DFT results

- Re2S3Te in Pmn2_1: PET-MAD-S 1.6 (machine-learned potential) (remark: doubtful: it includes the strain energy of another functional's geometry) formation enthalpy -0.2 eV per atom
- copper(I) gallium oxide (CuGaO2) in P6_3/mmc, on the lattice of CuInO2: PET-OMAD-S (machine-learned potential) lowest optical phonon frequency at Γ (imaginary shown as negative) 43.19 1/cm
- GaAl2N3 in Cm, Cm order with 39% unlike pairs: PET-OMAD-S (machine-learned potential) formation enthalpy -1.2 eV per atom
- NbZr2TiO8 in I-4: DFT (PBEsol) formation enthalpy -3.2 eV per atom
- LiBiPb2O6 in R3, -1% biaxial strain in the (0001) plane: DFT (PBEsol) a-axis lattice constant 5.703 Å, lattice constant c 14.71 Å, calculated density 8.732 g/cm^3, average distance from each atom to its closest neighbor 2.169 Å, min. O–1NN distance 2.136 Å, distance from oxygen to the furthest atom in its first coordination sphere 2.355 Å
- In2Ga3AlAs6 in P3m1, +1% biaxial strain in the (0001) plane, other dimensions held: DFT-LDA energy difference ΔE with respect to the unstrained lattice 2.366 meV per atom, mean in-plane normal stress in the tension-positive convention 1.552 GPa
- Al4HfZrC5 in R3m, +1.5% biaxial strain in the (0001) plane: DFT (r2SCAN) strain component in the direction normal to (0001) -0.577 %
- InAlGa2O6 in R3: GLLB-SC CBM effective mass 0.29 m0